Computed values

- Pr3Bi2Te (C2/c): r²SCAN+rVV10, with independent particles extinction coefficient κ of the film at a wavelength of 365 nm 1.99, film refractive index at 365 nm 2.89